Calculated properties

LDA run on L10 IrTi, -2.4% strain along the [001] axis, no transverse cell relaxation finished: calculated energy gap = 0.00 eV [experiment: unstrained IrTi (phase not stated): band gap 0 eV (a metal, no gap)]
r²SCAN run on Sr4SeTe3 (Cmmm) finished: calculated energy gap = 2.15 eV
vdW-DF2 run on NiPbC₂O₆ (#166), pressure: 5 GPa finished: calculated energy gap = 1.14 eV
HSEsol run on Zr3Ir2PdAl3 (P-62m) finished: calculated energy gap = 0.00 eV
WC run on AlInGa2PSb3 (P1), P1 order with 83% unlike pairs finished: calculated energy gap = 0.00 eV
PBEsol run on Au₂BeSiTe₄ (#121) finished: calculated energy gap = 0.00 eV
HSE06 run on ZnSiO₃ (#72), +2% strain applied along the [001] axis finished: calculated energy gap = 5.33 eV
B3PW91 run on thiourea (CH₄N₂S) (#62), +2.4% strain applied along the [001] axis finished: calculated energy gap = 4.96 eV
HSE06 run on NiSr₃O₄ (#167) finished: calculated energy gap = 3.50 eV
PBEsol+DMFT run on Mn₂CaP₂ (#164) finished: calculated energy gap = 0.00 eV
r²SCAN+rVV10 run on ordered MnTe₀.₃₇₅Se₀.₆₂₅ (#8), at the lattice parameters of Zn₈Te₃Se₅ finished: calculated energy gap = 0.00 eV
r²SCAN+SOC run on YSb₂O₄Cl (#123) finished: calculated energy gap = 1.11 eV